Calculated properties

Fe2Ni [No. 164] / GGA-PBE (remark: doubtful) / mean nearest-neighbour distance 2.521 Å